compound, system, functional, remark, lower limit of log10 of the uptake rate on Cu(111) over that on HfO2 (150 °C), lower limit of log10 of the uptake rate on Cu(111) over that on HfO2 (250 °C), upper limit of log10 of the uptake rate on Cu(111) over that on HfO2 (150 °C), upper limit of log10 of the uptake rate on Cu(111) over that on HfO2 (250 °C)
bare Cu(111) surface relative to amorphous HfO2 with 6.7 OH nm⁻², "initial uptake of (cyclopentadienyl)tris(dimethylamido)hafnium after the inhibitor butanethiol (100 Pa; a full layer wherever it stays), precursor at 10 Pa", transition-state theory on r2SCAN+rVV10 (no better than guessing on published processes), "this method missed its lab check on sticking probabilities; first steps on ideal surfaces, not a film's selectivity; one patch of a glass that a learned potential made; the limits are for a further step that takes 1 s or no time; this approach missed its lab check on selectivity; uptake on Cu(111) is rough; uptake on HfO2 may be too low", -28.0, -23.0, -26.5, -21.8